Simulation summary

We ran transition-state theory on ωB97M-V//r²SCAN+rVV10 (no better than guessing on published processes) on the initial uptake of HfCl4 after the inhibitor (dimethylamino)trimethylsilane (100 Pa; a layer with a one-molecule gap in each cell wherever it stays) on Si(100)-(2×1), with one H on each dimer atom versus amorphous SiO2 with 4.1 OH per nm² (precursor at 10 Pa) (remark: r2SCAN+rVV10 missed its lab check on sticking probabilities; first steps on ideal surfaces, not a film's selectivity; one patch of a glass that a learned potential made; the limits are for a further step that takes 1 s or no time; the slab has a lower form; this approach missed its lab check on selectivity; uptake on SiO2 may be too high) and found that its lower limit of log10 of the uptake rate on H-terminated Si over that on SiO2 (150 °C) is -19.0, its lower limit of log10 of the uptake rate on H-terminated Si over that on SiO2 (250 °C) is -15.4, its upper limit of log10 of the uptake rate on H-terminated Si over that on SiO2 (150 °C) is -12.1 and its upper limit of log10 of the uptake rate on H-terminated Si over that on SiO2 (250 °C) is -9.8.